DFT results

VMoO5 (space group Pnma) | DFT-r2SCAN | formation energy from the elements -2.28 eV/atom
Cu6Si (space group Cmcm) | DFT-r2SCAN | formation energy from the elements -0.04 eV/atom
Ag15InAl16Se24S8 (space group P1) | r2SCANh | formation energy from the elements -0.81 eV/atom
orthorhombic tin selenide (SnSe) (space group No. 62) | r2SCAN+rVV10 | formation energy from the elements -0.45 eV/atom [expt.: SnSe (SOL-B): formation enthalpy = -22.6 kcal/mol (298 K)]
tetragonal U4Zr5C9 (space group No. 139) | DFT-PBEsol | formation energy from the elements -0.56 eV/atom
CaGe(BO3)2 (space group R-3c) | DFT-r2SCAN | formation energy from the elements -2.59 eV/atom
trigonal Al2ZrTe4 (space group No. 164) | r2SCAN+D4 | formation energy from the elements -0.60 eV/atom
CuAlZrS4 (space group P4122) | DFT-r2SCAN | formation energy from the elements -1.28 eV/atom
monoclinic CdZn2Be2S5 (space group No. 5) | r2SCAN+rVV10 | formation energy from the elements -1.02 eV/atom
tetragonal Ga32As8P23N (space group No. 121) | r2SCANh | formation energy from the elements -0.51 eV/atom
monoclinic ordered Ga0.5Al0.5P6N11 (space group No. 6) | r2SCAN+rVV10 | formation energy from the elements -0.59 eV/atom
tetragonal NiIn3 (space group No. 136) | DFT-r2SCAN | formation energy from the elements -0.10 eV/atom